Simulation summary

formula; space group; case; theory; remark; E_surf [J/m2]; experiment
TiTa; Cmmm; (010) surface, 13.7 Å film; optB88-vdW; doubtful: it includes the strain energy of another functional's geometry; 2.18; -
C40 TaSi2; P6422; (0001) surface, 8.7 Å film; DFT-PBE; doubtful: it includes the strain energy of another functional's geometry; 2.32; -
SnMnCa; P4/nmm, no. 129; (100) surface plane, 4.4 Å slab; DFT-r2SCAN; "not the ground state; doubtful: it includes the strain energy of another functional's geometry"; 0.89; -
Mo; Im-3m; (111) surface, 3.6 Å film; DFT-PBEsol; -; 3.36; Mo (Im-3m): mean surface energy = 1.96 J/m² (at melting point)
orthorhombic ZnSb; -; (010) surface plane, 7.7 Å slab; DFT-PBE; doubtful: it includes the strain energy of another functional's geometry; 0.33; -
Pt3Ag2; C2/m; (001) surface, 9.0 Å film; EAM (force field); -; 1.48; -
rock-salt BaO; Fm-3m, no. 225; (001) surface plane, 13.7 Å slab; DFT-r2SCAN; -; 0.41; -
NbP; I41md, no. 109; (110) surface plane, 4.7 Å slab; PW91; doubtful: it includes the strain energy of another functional's geometry; 1.97; -
Co2HfSi2; I4/mmm; (100) surface, 3.7 Å film; DFT-PBEsol; -; 2.62; -
ilmenite-type ZnTiO3; R-3; (0001) surface, 9.2 Å film; rigid-ion Morse (force field); -; 0.98; -
Ca4P2O; I4/mmm; (100) surface, 11.3 Å film; r²SCAN+rVV10; -; 1.15; -
Al6Cu; C2/m, no. 12; (100) surface plane, 11.2 Å slab; DFT (LDA); doubtful: it includes the strain energy of another functional's geometry; 1.09; -
GaP; -; (110) surface plane, 7.7 Å slab; LDA (VWN); doubtful: it includes the strain energy of another functional's geometry; 0.99; surface energy = 1.9 J/m² (zinc-blende, (110) face)
AlAs; -; (110) surface plane, 6.1 Å slab; PET-MAD-S 1.6+D3(BJ) (machine-learned potential); -; 1.03; -
CoMnBe2; Fm-3m, no. 225; (110) surface plane, 3.7 Å slab; optB88-vdW; doubtful: it includes the strain energy of another functional's geometry; 2.49; -
MoSiC2; P3m1; (11-20) surface, 9.4 Å film; DFT-r2SCAN; -; 2.03; -
cubic SrF2; -; (111) surface plane, 13.3 Å slab; PET-MAD-S 1.6+D3(BJ) (machine-learned potential); -; 0.55; surface energy = 0.356 J/m² (single crystal, (111) face, cleavage)
FeSr2H6; Fm-3m, no. 225; (111) surface plane, 4.3 Å slab; TPSS; doubtful: it includes the strain energy of another functional's geometry; 0.49; -
PtNiGeSi; Pmc21; (010) surface, 17.7 Å film; DFT-PBE; doubtful: it includes the strain energy of another functional's geometry; 1.61; -
ScAlN2; Cm; (010) surface, 5.1 Å film; PET-OMat-S (machine-learned potential); -; 1.65; -
Al3Cu; Pm-3m, no. 221; (111) surface plane, 11.4 Å slab; DFT-PBE; -; 0.78; -
hcp Sc; -; (10-10) surface plane, 11.4 Å slab; DFT-PBEsol; -; 1.32; -
W; -; (111) surface plane, 6.4 Å slab; DFT-PBE; doubtful: it includes the strain energy of another functional's geometry; 3.70; W (Im-3m): mean surface energy = 3 J/m²
La2CdSi; Amm2; (010) surface, 6.8 Å film; MACE-MPA-0 (machine-learned potential); -; 0.82; -
Cu3Pt; Pm-3m; (111) surface, 4.3 Å film; DFT-PBE; -; 1.42; -
ZnTe; -; (110) surface plane, 10.6 Å slab; bond-order (force field); -; 0.74; surface energy = 0.56 J/m² ((110) face, fracture energy, fracture experiments)
In2BAs3; Imm2, no. 44; (100) surface plane, 3.9 Å slab; PW91; -; 0.33; -
ordered In0.5Al0.5N; P3m1, no. 156; (11-20) surface plane, 5.0 Å slab; DFT-PBE; doubtful: it includes the strain energy of another functional's geometry; 1.47; -
pyrite-type PtP2; Pa-3; (001) surface, 5.7 Å film; DFT-PBEsol; -; 1.43; -
Sn2Ir; Fm-3m, no. 225; (111) surface plane, 14.7 Å slab; PBE+rVV10L; -; 0.94; -
ZnScInO4; R3m, no. 160; (11-20) surface plane, 3.4 Å slab; DFT-PBEsol; -; 0.92; -
InGa2Al2As5; Cm; (010) surface, 8.2 Å film; DFT-r2SCAN; doubtful: it includes the strain energy of another functional's geometry; 0.71; -